Ge$_{6}$SiSn (Cm, #8) by GGA-PBEsol -> DOS near E$_{F}$ (about ±0.4 eV) 0.082 states/eV per atom
Zn2SeTe (I-42d) by SG4 -> hole effective mass m$_{h}$* harmonically averaged over directions 0.227 mₑ, arithmetic mean of the Voigt and Reuss shear moduli 25.12 GPa, VRH-averaged elastic modulus E 65.74 GPa, second-order elastic constant C$_{11}$ 78.43 GPa, second-order elastic constant C$_{12}$ 46.48 GPa, second-order elastic constant C$_{13}$ 46.81 GPa